Computed values

Crystal, Space group, Method, Remark, Maximum magnetic moment on an individual atom [μ_B], Saturation magnetization [T], min(E_non-FM) − E_FM [meV per magnetic atom]
LaCu2O4, No. 15, r²SCAN+U+rVV10, the magnetic order is undecided, 0.63, 0.14, 1